Computed values

harmonic transition-state theory on RPBE//rev-vdW-DF2 gives the reaction SiBr3N(CH3)2* → SiBr2N(CH3)2* + Br* on Mo/Si-terminated tetragonal MoSi2(110) (remark: further bonds break past the saddle) a log10 of the reverse rate coefficient in s⁻¹ per surface site at 300 °C, for unit coverages of the reacting species of 3.6 and a log₁₀ of the surface reaction probability per collision from the gas phase at 300 °C of -5.4.
harmonic transition-state theory on RPBE//rev-vdW-DF2 gives the reaction Si2H6* → 2 SiH3* on Ni/Si-terminated NiSi(111) precovered with 1.9 acac per nm² (1.54 nm² cell, acac: acetylacetonate) (remark: the path may rise further; only an estimate, as no saddle converged) a log10 of the reverse rate coefficient in s⁻¹ per surface site at 300 °C, for unit coverages of the reacting species of -3.4 and a log10(reaction probability per collision from the gas) at 300 °C, site blocking by the layer ignored of -14.6.
harmonic transition-state theory on RPBE//rev-vdW-DF2 predicts that *HCOOH → *CHOH + *O on CO*-precovered Mo(110), 10.7 CO* nm⁻² (cell cross-section 1.12 nm^2) has a log10 of the reverse rate coefficient in s⁻¹ per surface site at 300 °C, for unit coverages of the reacting species of 1.0.
harmonic transition-state theory on optB88-vdW//rev-vdW-DF2 gives the reaction Ru(cymene)(chd)* → Ru(cyclo[C(CH(CH3)2)CHCHC(CH2)CHCH])(chd)* + H* on Ru(0001) (chd: 1,3-cyclohexadiene, cymene: p-cymene) (remark: the same calculation in rev-vdW-DF2 missed its lab check on barriers; an adsorbate's ring lies on the surface, and has nearly left its metal) a log10 of the reverse rate coefficient in s⁻¹ per surface site at 300 °C, for unit coverages of the reacting species of -13.3.
harmonic transition-state theory on rev-vdW-DF2 predicts that the reaction SiHCl3* → SiHCl2* + Cl* on Si-terminated CoSi2(111) precovered with 3.4 (EtCp) per nm² (cell cross-section 1.49 nm^2) (remark: this method missed its lab check on clean surfaces' barriers; the layer rearranges into a lower form than its reference; the layer has a lower arrangement that the search missed; the barrier may be too high, as the path starts above the reactants' lowest state; the barrier may be too low, as DFT didn't follow the whole path) has a log10 of the reverse rate coefficient in s⁻¹ per surface site at 300 °C, for unit coverages of the reacting species of -2.8.
harmonic transition-state theory on rev-vdW-DF2 predicts that CH3CH2I(a) → CH2CH2I(a) + H(a) on Rh(111) precovered with 1.3 hexafluoroacetylacetonato ligands/nm² (1.57 nm² cell, hfac: hexafluoroacetylacetonate) (remark: this method missed its lab check on clean surfaces' barriers; an adsorbed state may be short-lived; further bonds break past the saddle) has a log10 of the reverse rate coefficient in s⁻¹ per surface site at 300 °C, for unit coverages of the reacting species of 8.5.
harmonic transition-state theory on r2SCAN+rVV10//rev-vdW-DF2 gives the reaction MoCl* → Mo* + Cl* on Si-terminated Mo3Si(110) precovered with 5.9 O per nm² (1.35 nm² cell) (remark: the same calculation in rev-vdW-DF2 missed its lab check on clean surfaces' barriers; the layer rearranges into a higher form than its reference, and a lower one may exist; the barrier may be too high, as the path starts above the reactants' lowest state) a log10 of the reverse rate coefficient in s⁻¹ per surface site at 300 °C, for unit coverages of the reacting species of 10.0.
harmonic transition-state theory on rev-vdW-DF2 predicts that the reaction hfac* → CF3CCHC(CF3)O* + O* on Al/Cu-terminated θ-CuAl2(101) (hfac: hexafluoroacetylacetonate) (remark: this method missed its lab check on barriers; further bonds break past the saddle) has a log10 of the reverse rate coefficient in s⁻¹ per surface site at 300 °C, for unit coverages of the reacting species of -3.3.
harmonic transition-state theory on optB88-vdW//rev-vdW-DF2 gives Si3H8* → SiH3SiH2* + SiH3* over CoSi(100) terminated by Co and Si, iPr-amd precoverage 1.3 nm⁻² (1.56 nm² cell, iPr-amd: N,N'-diisopropylacetamidinate) (remark: the same calculation in rev-vdW-DF2 missed its lab check on clean surfaces' barriers) a log10 of the reverse rate coefficient in s⁻¹ per surface site at 300 °C, for unit coverages of the reacting species of 3.6 and a log10(reaction probability per collision from the gas) at 300 °C, site blocking by the layer ignored of 0.0.
harmonic transition-state theory on optB88-vdW//rev-vdW-DF2 gives the reaction SiHCl3* → SiHCl2* + Cl* on Ru/Si-terminated CsCl-type RuSi(110) precovered with 7.2 Cl per nm² (0.97 nm² cell) (remark: the same calculation in rev-vdW-DF2 missed its lab check on clean surfaces' barriers; the layer rearranges into a higher form than its reference, and a lower one may exist; an adsorbed state may be short-lived; the surface itself rearranges; DFT didn't follow the whole path) a log10 of the reverse rate coefficient in s⁻¹ per surface site at 300 °C, for unit coverages of the reacting species of 2.0.
harmonic transition-state theory on r2SCAN+rVV10//rev-vdW-DF2 gives the surface step CpAlH2(a) → AlH2(a) + Cp(a) on a RuAl(110) slab terminated by both Al and Ru (remark: the same calculation in rev-vdW-DF2 missed its lab check on barriers; only an estimate, as no saddle converged; the slab's lower magnetic state isn't used; further bonds break past the saddle) a log10 of the reverse rate coefficient in s⁻¹ per surface site at 300 °C, for unit coverages of the reacting species of 8.0 and a log₁₀ of the surface reaction probability per collision from the gas phase at 300 °C of 0.0.
harmonic transition-state theory on rev-vdW-DF2 gives Si3H8* splitting into SiH3SiH2* and SiH3* on the (112) facet of tetragonal WSi2, Si-terminated, with 12.9 O per nm² preadsorbed (cell cross-section 1.24 nm^2) (remark: this method missed its lab check on clean surfaces' barriers; the surface itself rearranges; the layer rearranges into a higher form than its reference, and a lower one may exist; may include a further rebuilding of the surface; a lower path may have been missed; no saddle, and the path may rise further) a log10 of the reverse rate coefficient in s⁻¹ per surface site at 300 °C, for unit coverages of the reacting species of -11.6 and a log10(reaction probability per collision from the gas) at 300 °C, site blocking by the layer ignored of -25.1.
harmonic transition-state theory on r2SCAN+rVV10//rev-vdW-DF2 predicts that Ni(tmeda)Cl2* + AlI2* → Ni(tmeda)Cl* + AlClI2* on the Al-terminated NiAl(100) surface (tmeda: tetramethylethylenediamine) (remark: the same calculation in rev-vdW-DF2 missed its lab check on barriers; the barrier may be far too high, as the path may not begin at the reactant's lowest pose; only an estimate, as no saddle converged; further bonds break past the saddle) has a log10 of the reverse rate coefficient in s⁻¹ per surface site at 300 °C, for unit coverages of the reacting species of 1.0.
harmonic transition-state theory on optB88-vdW//rev-vdW-DF2 predicts that the bond-breaking step that turns adsorbed HCO into adsorbed CH plus oxygen adatom on Si/Ti-terminated Ti5Si3(0001) (remark: the same calculation in rev-vdW-DF2 missed its lab check on barriers; the program warned about an electronic state; an adsorbed atom has sunk below the surface) has a log10 of the reverse rate coefficient in s⁻¹ per surface site at 300 °C, for unit coverages of the reacting species of -13.7.
harmonic transition-state theory on rev-vdW-DF2 predicts that the dissociation of adsorbed SiH2Cl2 into adsorbed SiHCl2 and adsorbed H on the Si-terminated (011) surface of IrSi (b < a < c setting) precovered with 7.6 Si per nm² (cell cross-section 1.57 nm^2) (remark: this method missed its lab check on clean surfaces' barriers; a pose with a barely broken bond is lower; an adsorbed state may be short-lived) has a log10 of the reverse rate coefficient in s⁻¹ per surface site at 300 °C, for unit coverages of the reacting species of 3.0.
harmonic transition-state theory on r2SCAN+rVV10//rev-vdW-DF2 gives the decomposition of adsorbed SiBr2N(CH3)2 to adsorbed SiBrN(CH3)2 and adsorbed Br on silicon-terminated HfSi(210) (indexed with b < c < a) (remark: the same calculation in rev-vdW-DF2 missed its lab check on barriers; no saddle was found on the path) a log10 of the reverse rate coefficient in s⁻¹ per surface site at 300 °C, for unit coverages of the reacting species of 4.7.
harmonic transition-state theory on r2SCAN+rVV10//rev-vdW-DF2 predicts that the reaction Sc(N(CH3)2)2* + H* → Sc(N(CH3)2)* + HN(CH3)2* on Sc/Si-terminated ScSi(010) (axes c < a < b) (remark: the same calculation in rev-vdW-DF2 missed its lab check on barriers; the saddle is only one stage's, and another may be higher; DFT didn't follow the whole path) has a log10 of the reverse rate coefficient in s⁻¹ per surface site at 300 °C, for unit coverages of the reacting species of 11.8.
harmonic transition-state theory on RPBE//rev-vdW-DF2 gives *H2O2 → *OOH + *H on CO*-precovered Ir(111), 7.8 CO* nm⁻² (cell cross-section 1.03 nm^2) (remark: the layer rearranges into a higher form than its reference, and a lower one may exist; an adsorbed state may be short-lived) a log10 of the reverse rate coefficient in s⁻¹ per surface site at 300 °C, for unit coverages of the reacting species of 10.6.
harmonic transition-state theory on rev-vdW-DF2 predicts that adsorbed HCl splitting into Cl* and H* on the Al/Rh-terminated RhAl (110) facet precovered with 8.9 O per nm² (cell cross-section 1.01 nm^2) (remark: this method missed its lab check on clean surfaces' barriers; the surface itself rearranges; the saddle has no imaginary mode on a rigid slab; may include a further rebuilding of the surface) has a log10 of the reverse rate coefficient in s⁻¹ per surface site at 300 °C, for unit coverages of the reacting species of 2.2.
harmonic transition-state theory on optB88-vdW//rev-vdW-DF2 gives Mo(NH3)(PF3)* dissociation to Mo(NH2)(PF3)* and H* on the Mo/N termination of β-Mo2N(001) (remark: the same calculation in rev-vdW-DF2 missed its lab check on barriers) a log10 of the reverse rate coefficient in s⁻¹ per surface site at 300 °C, for unit coverages of the reacting species of -3.2.
harmonic transition-state theory on rev-vdW-DF2 predicts that the elementary reaction AlH2(Cp)* → AlH(Cp)* + H* at the Al/Ir-terminated (110) face of IrAl (remark: this method missed its lab check on barriers; an adsorbate's ring lies on the surface, and has nearly left its metal; the saddle has no imaginary mode on a rigid slab) has a log10 of the reverse rate coefficient in s⁻¹ per surface site at 300 °C, for unit coverages of the reacting species of 10.7.